At the r2SCAN level, hexagonal Y(OH)3 [P6_3/m] shows a distance to the next valence band of 0.65 eV.
According to r2SCAN+rVV10, Rb2PdSe16 [P-4b2] has a distance to the next valence band of 0.00 eV.
According to r2SCAN+rVV10, BaSrSiSe4 [P2_1/m] has a distance to the next valence band of 0.10 eV.
At the r2SCAN level, LuScO3 [Pnma] shows a distance to the next valence band of 0.00 eV.
At the r2SCAN+rVV10 level, C16H13N3O4 [P-1] shows a distance to the next valence band of 0.11 eV.
At the r2SCAN+rVV10 level, TiS2 [R-3m] shows a distance to the next valence band of 0.00 eV.
According to r2SCAN, BaCrO4 [Cmcm] has a distance to the next valence band of 0.00 eV.
At the r2SCAN level, BiGaHfO5 [C2/c] shows a distance to the next valence band of 0.48 eV.
At the r2SCAN level, NaLi2(NH)(NH2) [Pm] shows a distance to the next valence band of 0.97 eV.
At the r2SCAN level, TbTmCF2 [P3m1] shows a distance to the next valence band of 0.00 eV.
At the r2SCAN+rVV10 level, K2AuAs [Cmcm] shows a distance to the next valence band of 0.49 eV.
According to r2SCAN, K2NaAsO4 [P2_1/m] has a distance to the next valence band of 0.00 eV.